harmonic transition-state theory on r2SCAN+rVV10//rev-vdW-DF2 run on reaction step from Zn(C2H5)* and RuF5* to Zn(C2H5)F* and RuF4* on the Ru(0001) facet (remark: the same calculation in rev-vdW-DF2 missed its lab check on barriers; further bonds break past the saddle) finished: log10(k_f/s⁻¹) at 200 °C, per site at unit coverages = 12.3, log10(k_f/s⁻¹) at 300 °C, per site at unit coverages = 12.3, log10(k_f/s⁻¹) at 400 °C, per site at unit coverages = 12.3, log10 of the site-normalized backward rate constant in s⁻¹ at unit coverages, 300 °C = 8.2
harmonic transition-state theory on RPBE//rev-vdW-DF2 run on reaction Mo(Cp)* → Mo(cyclo[CCHCHCHCH])* + H* on Mo(110) (remark: the barrier may be too low, as DFT didn't follow the whole path) finished: log10(k_f/s⁻¹) at 200 °C = 6.9, log10(k_f/s⁻¹) at 300 °C = 8.0, log10(k_f/s⁻¹) at 400 °C = 8.9, log10 of the site-normalized backward rate constant in s⁻¹ at unit coverages, 300 °C = 4.7